crystal	symmetry	functional	result
SrZn₄Si₃	P4/mmm	r²SCAN	reflectance (450 nm) 56 %; reflectance (550 nm) 55 %; reflectance (633 nm) 55 %; reflectance (650 nm) 55 %
LaVOTe2	C2/m	r²SCAN	net magnetic moment 0.4 μB per atom